DFT results

h-BN (P63/mmc), B on N's site, at the measured lattice, charge +1, spin 1/2, about C1 symmetry by DD-PBE0 on HSE06 geometries (remark: the state is in doubt) → total spin population on the B atoms 0.79 electrons, total spin population on the N atoms 0.21 electrons